First-principles data

Compound	Case	Method	Result
transition state of the gas-phase protolysis Ni(CH2CHCH2)Cp + CH3CH(CH3)OH → Ni(CH3CH(CH3)O)Cp + CH3CHCH2	along the triplet reaction coordinate	ωB97X-D3(BJ)	r_Ni–C (breaking bond) 2.18 Å; Mayer bond index of the breaking Ni···C bond 0.74; r_H–O (breaking bond) 1.22 Å; Mayer bond index of the breaking H···O bond 0.41; forming Ni–O bond length 1.92 Å; Mayer bond order of the developing nickel–oxygen bond 0.51
gas-phase ligand exchange Ni(EtCp)2 + Al(CH3)3 → Ni(EtCp)(CH3) + Al(EtCp)(CH3)2	-	ωB97X-D3(BJ)	r(Ni–C) of the reacting bond in the first reactant 2.18 Å; Ni–C Mayer bond order in the first reactant (reacting bond) 1.85; Ni partial charge in the first reactant (Hirshfeld scheme) 0.22 e; separation between the Al and C atoms of the second reactant's reacting bond 1.96 Å; Mayer bond order (MBO) of the reactive Al–C bond in the second reactant 1.05; Hirshfeld atomic charge q(Al) in the second reactant 0.59 e